Q: What does HSE06 give for the neutral V(Cu) defect in CaCu₂Zn₃ (space group P6/mmm) (36-atom cell)?
A: The DOS near EF (about ±0.4 eV) is 0.374 states/eV per atom.

Task: estimate the r²SCAN+D3(BJ) result for the neutral V(Pt) defect (site 4 of 4) in HfPt₄Se₉Te (space group P3m1) (45-atom cell, from the pure elements).
Answer: ΔEf 3.82 eV

Task: estimate the LDA result for Na substituting for Pb (next to 6 Se) in Pb5Se2Te3 (space group C2/m) (1 in 15).
Answer: calculated max. energy gap near EF 0.714 eV and calculated HOMO-LUMO gap 0.000 eV

Q: What does optPBE-vdW give for Ag5In4 (space group P-1)?
A: The DOS near EF (about ±0.2 eV) is 0.324 states/eV per atom.